{"formula": "bixbyite In2O3", "sg": "Ia-3", "case": "S on O's site", "xc": "r²SCAN with HSE06 band edges", "0–0 transition energy for electron capture starting from charge state +1 [eV]": 1.44, "relaxation energy for electron capture in charge state +1 [eV]": 1.04, "average phonon energy for electron capture in charge state +1 [meV]": 48, "S (Huang–Rhys, lower bound) for e⁻ capture at q = +1": 21.6, "configuration-coordinate crossing-point barrier for electron capture by the +1 charge state [eV]": 0.04}
{"formula": "disilicon dinitride oxide", "sg": "Cmc2₁, No. 36", "case": "Re dopant on a Si site (Re_{Si})", "xc": "HSE06", "0–0 transition energy for electron capture starting from charge state +1 [eV]": 3.89, "relaxation energy for electron capture in charge state +1 [eV]": 0.79, "average phonon energy for electron capture in charge state +1 [meV]": 107, "S (Huang–Rhys, lower bound) for e⁻ capture at q = +1": 7.4, "configuration-coordinate crossing-point barrier for electron capture by the +1 charge state [eV]": 3.06, "peak emission energy Eem for electron capture at charge +1 (if radiative) [eV]": 3.10}
{"formula": "diamond cubic Si", "sg": "Fd-3m", "case": "Br on Si's site", "xc": "DD-RSH-CAM", "remark": "a charge may not be stable", "0–0 transition energy for electron capture starting from charge state +2 [eV]": 0.89, "relaxation energy for electron capture in charge state +2 [eV]": 0.04, "peak emission energy Eem for electron capture at charge +2 (if radiative) [eV]": 0.85, "emission FWHM at room temperature for electron capture in charge state +2 [eV]": 0.11}
{"formula": "rutile tin(IV) oxide", "case": "Mn in an interstitial position (Mnᵢ)", "xc": "HSE06", "remark": "a lower state may be missing; this method missed its lab check on levels", "0–0 transition energy for hole capture starting from charge state +2 [eV]": 2.04, "relaxation energy for hole capture in charge state +2 [eV]": 1.32, "mean phonon energy of the q → q + 1 hole-capture transition with q = +2 [meV]": 67, "lower bound to the Huang-Rhys S factor for hole capture at a centre in charge state +2": 19.8, "classical hole capture barrier (q = +2) [eV]": 0.10}
{"formula": "rutile germanium(IV) oxide", "sg": "P4₂/mnm, No. 136", "case": "F in an interstitial position (Fᵢ)", "xc": "r²SCAN with HSE06 band edges", "remark": "a lower state may be missing", "0–0 transition energy for hole capture starting from charge state -1 [eV]": 2.04, "relaxation energy for hole capture in charge state -1 [eV]": 1.31, "mean phonon energy of the q → q + 1 hole-capture transition with q = -1 [meV]": 21, "lower bound to the Huang-Rhys S factor for hole capture at a centre in charge state -1": 61.5, "classical hole capture barrier (q = -1) [eV]": 0.10, "emission FWHM at room temperature for hole capture in charge state -1 [eV]": 0.63}
{"formula": "4H-carborundum", "sg": "P6₃mc, No. 186", "case": "Ca dopant on a Si site (Ca_{Si}), Wyckoff 2a site, 4-fold coordinated by C, mean neighbour distance 1.88 Å", "xc": "DD-RSH-CAM", "0–0 transition energy for hole capture starting from charge state -2 [eV]": 1.74, "relaxation energy for hole capture in charge state -2 [eV]": 0.40, "mean phonon energy of the q → q + 1 hole-capture transition with q = -2 [meV]": 65, "lower bound to the Huang-Rhys S factor for hole capture at a centre in charge state -2": 6.2, "classical hole capture barrier (q = -2) [eV]": 1.12, "emission peak energy for radiative hole capture in charge state -2 [eV]": 1.34}
{"formula": "h-boron nitride", "sg": "P6₃/mmc, No. 194", "case": "Rh dopant on a B site (Rh_{B})", "xc": "r²SCAN+rVV10 with HSE06 band edges", "0–0 transition energy for hole capture starting from charge state -1 [eV]": 3.77, "relaxation energy for hole capture in charge state -1 [eV]": 0.58, "mean phonon energy of the q → q + 1 hole-capture transition with q = -1 [meV]": 97, "lower bound to the Huang-Rhys S factor for hole capture at a centre in charge state -1": 6.0, "classical hole capture barrier (q = -1) [eV]": 4.34, "emission FWHM at room temperature for hole capture in charge state -1 [eV]": 0.58}
{"formula": "As2Se3", "sg": "C2/m", "case": "F on Se's site, on the 4i site with 3 As neighbours at a mean 2.64 Å", "xc": "r²SCAN+rVV10 with HSE06 band edges", "remark": "this method missed its lab check on levels", "0–0 transition energy for electron capture starting from charge state 0 [eV]": 0.81, "relaxation energy for electron capture in charge state 0 [eV]": 0.57, "average phonon energy for electron capture in charge state 0 [meV]": 13, "S (Huang–Rhys, lower bound) for e⁻ capture at q = 0": 44.9, "configuration-coordinate crossing-point barrier for electron capture by the 0 charge state [eV]": 0.03}
{"formula": "Y₃Al₅O₁₂ garnet", "case": "Ru in an interstitial position (Ruᵢ)", "xc": "r²SCAN with HSE06 band edges", "remark": "a lower state may be missing; an unsure finite-size correction", "0–0 transition energy for electron capture starting from charge state +3 [eV]": 3.71, "relaxation energy for electron capture in charge state +3 [eV]": 0.96, "average phonon energy for electron capture in charge state +3 [meV]": 76, "S (Huang–Rhys, lower bound) for e⁻ capture at q = +3": 12.7, "configuration-coordinate crossing-point barrier for electron capture by the +3 charge state [eV]": 1.98, "emission FWHM at room temperature for electron capture in charge state +3 [eV]": 0.67}
{"formula": "ferroelectric lithium metaniobate", "sg": "R3c, No. 161", "case": "Mo dopant on a Li site (Mo_{Li})", "xc": "HSE06", "remark": "an unsure finite-size correction; a charge may not be stable", "0–0 transition energy for hole capture starting from charge state +4 [eV]": 2.70, "relaxation energy for hole capture in charge state +4 [eV]": 1.38, "mean phonon energy of the q → q + 1 hole-capture transition with q = +4 [meV]": 73, "lower bound to the Huang-Rhys S factor for hole capture at a centre in charge state +4": 19.0, "classical hole capture barrier (q = +4) [eV]": 0.31, "emission peak energy for radiative hole capture in charge state +4 [eV]": 1.32}
{"formula": "zinc-blende Ge₀.₅Si₀.₅", "case": "Au in an interstitial position (Auᵢ)", "xc": "r²SCAN with HSE06 band edges", "remark": "a lower state may be missing", "0–0 transition energy for hole capture starting from charge state 0 [eV]": 0.72}
{"formula": "CuAu-I Ga₀.₅Al₀.₅As", "case": "Ti dopant on an Al site (Ti_{Al}), atomically ordered alloy", "xc": "r²SCAN with HSE06 band edges", "remark": "this method missed its lab check on levels", "0–0 transition energy for electron capture starting from charge state +1 [eV]": 1.08, "relaxation energy for electron capture in charge state +1 [eV]": 0.11, "average phonon energy for electron capture in charge state +1 [meV]": 29, "S (Huang–Rhys, lower bound) for e⁻ capture at q = +1": 3.9, "configuration-coordinate crossing-point barrier for electron capture by the +1 charge state [eV]": 2.07, "emission FWHM at room temperature for electron capture in charge state +1 [eV]": 0.19}
{"formula": "rhombohedral YOF", "sg": "R-3m", "case": "interstitial W", "xc": "r²SCAN with HSE06 band edges", "remark": "a lower state may be missing; an unsure finite-size correction", "0–0 transition energy for electron capture starting from charge state +3 [eV]": 4.13, "relaxation energy for electron capture in charge state +3 [eV]": 0.80, "average phonon energy for electron capture in charge state +3 [meV]": 59, "S (Huang–Rhys, lower bound) for e⁻ capture at q = +3": 13.5, "configuration-coordinate crossing-point barrier for electron capture by the +3 charge state [eV]": 3.46, "emission FWHM at room temperature for electron capture in charge state +3 [eV]": 0.57}
{"formula": "hafnium(IV) oxide", "sg": "P4₂/nmc, No. 137", "case": "Bi dopant on a Hf site (Bi_{Hf})", "xc": "r²SCAN with HSE06 band edges", "remark": "this method missed its lab check on levels", "0–0 transition energy for electron capture starting from charge state +1 [eV]": 4.19, "relaxation energy for electron capture in charge state +1 [eV]": 1.08, "average phonon energy for electron capture in charge state +1 [meV]": 73, "S (Huang–Rhys, lower bound) for e⁻ capture at q = +1": 14.9, "configuration-coordinate crossing-point barrier for electron capture by the +1 charge state [eV]": 2.24, "emission FWHM at room temperature for electron capture in charge state +1 [eV]": 0.70}
{"formula": "zinc-blende gallium monoarsenide", "case": "Zr dopant on a Ga site (Zr_{Ga})", "xc": "r²SCAN with HSE06 band edges", "remark": "this method missed its lab check on levels", "0–0 transition energy for hole capture starting from charge state 0 [eV]": 1.06, "relaxation energy for hole capture in charge state 0 [eV]": 0.10, "emission FWHM at room temperature for hole capture in charge state 0 [eV]": 0.17}
{"formula": "2H-MoSe2", "sg": "P63/mmc", "case": "Re on Mo's site", "xc": "HSE06", "0–0 transition energy for hole capture starting from charge state 0 [eV]": 0.94, "relaxation energy for hole capture in charge state 0 [eV]": 0.20, "mean phonon energy of the q → q + 1 hole-capture transition with q = 0 [meV]": 20, "lower bound to the Huang-Rhys S factor for hole capture at a centre in charge state 0": 9.9, "classical hole capture barrier (q = 0) [eV]": 0.71, "emission peak energy for radiative hole capture in charge state 0 [eV]": 0.75}
{"formula": "ferroelectric orthorhombic zirconium(IV) oxide", "case": "Li in an interstitial position (Liᵢ)", "xc": "r²SCAN with HSE06 band edges + a polaron self-interaction correction", "remark": "the carriers may be the host's own; a lower state may be missing", "0–0 transition energy for hole capture starting from charge state 0 [eV]": 4.79, "relaxation energy for hole capture in charge state 0 [eV]": 0.91, "mean phonon energy of the q → q + 1 hole-capture transition with q = 0 [meV]": 64, "lower bound to the Huang-Rhys S factor for hole capture at a centre in charge state 0": 14.2, "classical hole capture barrier (q = 0) [eV]": 4.16, "emission FWHM at room temperature for hole capture in charge state 0 [eV]": 0.62}
{"formula": "IGZO", "sg": "R3m, No. 160", "case": "Mn dopant on a Zn site (Mn_{Zn})", "xc": "r²SCAN with HSE06 band edges", "remark": "this method missed its lab check on levels", "0–0 transition energy for electron capture starting from charge state +2 [eV]": 1.80, "relaxation energy for electron capture in charge state +2 [eV]": 1.05, "average phonon energy for electron capture in charge state +2 [meV]": 68, "S (Huang–Rhys, lower bound) for e⁻ capture at q = +2": 15.6, "configuration-coordinate crossing-point barrier for electron capture by the +2 charge state [eV]": 0.13, "emission FWHM at room temperature for electron capture in charge state +2 [eV]": 0.68}
{"formula": "diamond (carbon)", "case": "Hf substitutional (Hf_{C})", "xc": "r²SCAN with HSE06 band edges", "0–0 transition energy for electron capture starting from charge state +1 [eV]": 4.57, "relaxation energy for electron capture in charge state +1 [eV]": 0.30, "average phonon energy for electron capture in charge state +1 [meV]": 93, "S (Huang–Rhys, lower bound) for e⁻ capture at q = +1": 3.2, "configuration-coordinate crossing-point barrier for electron capture by the +1 charge state [eV]": 15.18, "emission FWHM at room temperature for electron capture in charge state +1 [eV]": 0.41}
{"formula": "InAl7N8", "sg": "Cm", "case": "Nb on In's site, an ordered alloy", "xc": "DD-RSH-CAM", "0–0 transition energy for hole capture starting from charge state +1 [eV]": 3.25, "relaxation energy for hole capture in charge state +1 [eV]": 0.73, "mean phonon energy of the q → q + 1 hole-capture transition with q = +1 [meV]": 91, "lower bound to the Huang-Rhys S factor for hole capture at a centre in charge state +1": 8.0, "classical hole capture barrier (q = +1) [eV]": 2.19, "emission peak energy for radiative hole capture in charge state +1 [eV]": 2.52}
{"formula": "β-trisilicon tetranitride", "case": "Re dopant on a Si site (Re_{Si})", "xc": "HSE06", "0–0 transition energy for hole capture starting from charge state -1 [eV]": 3.47, "relaxation energy for hole capture in charge state -1 [eV]": 0.65, "mean phonon energy of the q → q + 1 hole-capture transition with q = -1 [meV]": 97, "lower bound to the Huang-Rhys S factor for hole capture at a centre in charge state -1": 6.7, "classical hole capture barrier (q = -1) [eV]": 3.08, "emission peak energy for radiative hole capture in charge state -1 [eV]": 2.82}
{"formula": "cubic Y2O3", "sg": "Ia-3", "case": "interstitial Mo", "xc": "r²SCAN with HSE06 band edges", "remark": "a lower state may be missing; an unsure finite-size correction; a charge may not be stable", "0–0 transition energy for hole capture starting from charge state +2 [eV]": 2.95, "relaxation energy for hole capture in charge state +2 [eV]": 0.91, "mean phonon energy of the q → q + 1 hole-capture transition with q = +2 [meV]": 58, "lower bound to the Huang-Rhys S factor for hole capture at a centre in charge state +2": 15.5, "classical hole capture barrier (q = +2) [eV]": 1.15, "emission FWHM at room temperature for hole capture in charge state +2 [eV]": 0.60}
{"formula": "hafnium(IV) silicate", "sg": "I4₁/amd, No. 141", "case": "F in an interstitial position (Fᵢ)", "xc": "r²SCAN with HSE06 band edges + a polaron self-interaction correction", "remark": "a lower state may be missing; a charge may not be stable", "0–0 transition energy for electron capture starting from charge state 0 [eV]": 4.90, "relaxation energy for electron capture in charge state 0 [eV]": 1.98, "average phonon energy for electron capture in charge state 0 [meV]": 74, "S (Huang–Rhys, lower bound) for e⁻ capture at q = 0": 26.8, "configuration-coordinate crossing-point barrier for electron capture by the 0 charge state [eV]": 1.08, "emission FWHM at room temperature for electron capture in charge state 0 [eV]": 0.95}
{"formula": "ordered Hf₀.₅Zr₀.₅O₂", "sg": "Cmmm, No. 65", "case": "Cu in an interstitial position (Cuᵢ)", "xc": "DD-RSH-CAM", "remark": "a lower state may be missing; this method missed its lab check on levels", "0–0 transition energy for hole capture starting from charge state +1 [eV]": 4.01, "relaxation energy for hole capture in charge state +1 [eV]": 1.57, "mean phonon energy of the q → q + 1 hole-capture transition with q = +1 [meV]": 58, "classical hole capture barrier (q = +1) [eV]": 0.94, "emission peak energy for radiative hole capture in charge state +1 [eV]": 2.44, "emission FWHM at room temperature for hole capture in charge state +1 [eV]": 0.79}
{"formula": "ordered Sc₀.₁₂₅Al₀.₈₇₅N", "sg": "Cm, No. 8", "case": "Fe in an interstitial position (Feᵢ), atomically ordered alloy", "xc": "HSE06", "remark": "a lower state may be missing; this method missed its lab check on levels", "0–0 transition energy for hole capture starting from charge state 0 [eV]": 4.20, "relaxation energy for hole capture in charge state 0 [eV]": 1.05, "emission peak energy for radiative hole capture in charge state 0 [eV]": 3.15, "emission FWHM at room temperature for hole capture in charge state 0 [eV]": 0.64}
{"formula": "ordered Ge₀.₂₅Si₀.₇₅", "sg": "P-4m2, No. 115", "case": "Ir dopant on a Si site (Ir_{Si}), ordered alloy, Wyckoff position 1c coordinated by 4 Si atoms at 2.36 Å on average", "xc": "DD-RSH-CAM", "remark": "a charge may not be stable; this method missed its lab check on levels", "0–0 transition energy for hole capture starting from charge state 0 [eV]": 0.46}
{"formula": "magnesium monoxide", "sg": "Fm-3m, No. 225", "case": "Pt in an interstitial position (Ptᵢ)", "xc": "DD-RSH-CAM", "remark": "a lower state may be missing; a charge may not be stable; this method missed its lab check on levels", "0–0 transition energy for electron capture starting from charge state +1 [eV]": 4.44, "relaxation energy for electron capture in charge state +1 [eV]": 1.58, "average phonon energy for electron capture in charge state +1 [meV]": 67, "S (Huang–Rhys, lower bound) for e⁻ capture at q = +1": 23.7, "configuration-coordinate crossing-point barrier for electron capture by the +1 charge state [eV]": 1.30, "peak emission energy Eem for electron capture at charge +1 (if radiative) [eV]": 2.87}
{"formula": "2H-aluminium nitride", "case": "Au dopant on an Al site (Au_{Al})", "xc": "HSE06", "0–0 transition energy for electron capture starting from charge state -1 [eV]": 2.84, "relaxation energy for electron capture in charge state -1 [eV]": 0.72, "average phonon energy for electron capture in charge state -1 [meV]": 74, "S (Huang–Rhys, lower bound) for e⁻ capture at q = -1": 9.7, "configuration-coordinate crossing-point barrier for electron capture by the -1 charge state [eV]": 1.57, "peak emission energy Eem for electron capture at charge -1 (if radiative) [eV]": 2.12}
{"formula": "2H-moly disulfide", "sg": "P6₃/mmc, No. 194", "case": "C dopant on a S site (C_{S})", "xc": "HSE06", "0–0 transition energy for electron capture starting from charge state 0 [eV]": 0.77, "relaxation energy for electron capture in charge state 0 [eV]": 0.10, "average phonon energy for electron capture in charge state 0 [meV]": 56, "S (Huang–Rhys, lower bound) for e⁻ capture at q = 0": 1.8, "configuration-coordinate crossing-point barrier for electron capture by the 0 charge state [eV]": 1.12, "peak emission energy Eem for electron capture at charge 0 (if radiative) [eV]": 0.67}
{"formula": "cubic indium monophosphide", "sg": "F-43m, No. 216", "case": "Ir dopant on an In site (Ir_{In})", "xc": "HSE06", "0–0 transition energy for hole capture starting from charge state 0 [eV]": 0.71, "relaxation energy for hole capture in charge state 0 [eV]": 0.26, "mean phonon energy of the q → q + 1 hole-capture transition with q = 0 [meV]": 25, "lower bound to the Huang-Rhys S factor for hole capture at a centre in charge state 0": 10.4, "classical hole capture barrier (q = 0) [eV]": 0.20, "emission peak energy for radiative hole capture in charge state 0 [eV]": 0.46}
{"formula": "Pb2ZrTiO6", "sg": "R3m", "case": "interstitial N", "xc": "DD-RSH-CAM", "remark": "a lower state may be missing; this method missed its lab check on levels", "0–0 transition energy for electron capture starting from charge state 0 [eV]": 2.26, "relaxation energy for electron capture in charge state 0 [eV]": 1.16, "average phonon energy for electron capture in charge state 0 [meV]": 74, "configuration-coordinate crossing-point barrier for electron capture by the 0 charge state [eV]": 0.26, "peak emission energy Eem for electron capture at charge 0 (if radiative) [eV]": 1.10, "emission FWHM at room temperature for electron capture in charge state 0 [eV]": 0.73}
{"formula": "2H-WS2", "sg": "P63/mmc", "case": "Sn on W's site", "xc": "DD-RSH-CAM", "0–0 transition energy for hole capture starting from charge state -2 [eV]": 1.08, "relaxation energy for hole capture in charge state -2 [eV]": 0.04, "emission peak energy for radiative hole capture in charge state -2 [eV]": 1.03, "emission FWHM at room temperature for hole capture in charge state -2 [eV]": 0.11}